compound; system; theory; result
F_ad on Al3Ti(110) (Al termination); most favorable site of the most weakly adsorbed atom at a surface coverage of 5.7 F atoms per nm² (4 per supercell), the rest left on the surface; rev-vdW-DF2; "vertical position of F above the clean surface's outermost atoms 0.45 Å; distance between F and the closest Al atom 1.85 Å; distance between F and the closest Ti atom 2.07 Å; d(F–F) to the nearest other atom of the adlayer 2.41 Å; AIM atomic charge q_F -0.88 e"
interstitial F in the Rh(100) subsurface; F coverage of 1.7 atoms/nm², most favorable site 2.15 to 4.3 Å beneath the surface; rev-vdW-DF2; "vertical position of F above the clean surface's outermost atoms -2.65 Å; distance between F and the closest Rh atom 2.01 Å; AIM atomic charge q_F -0.62 e"